a-SiBCN (8 at.% H, Si28B24N54C8H10 supercell), reaction B-N + H2O → B-OH + H-N of one molecule with one B-N bond, at one 1.46 Å bond picked for a low transition state, with the attacked B bonded to 2 N and 1 C, and the leaving N to 1 B and 2 Si at angles of 109° and 114° to the bond, in the product by r2SCAN+rVV10 (remark: the glass is a bond-switching model; the attacked bond doesn't fully break) => partial charge of the attacked boron from Bader analysis 2.19 e, Bader charge q(N) of the leaving atom -2.02 e, partial charge (Bader) on the molecule's O -1.44 e, Bader charge of the transferred hydrogen 0.47 e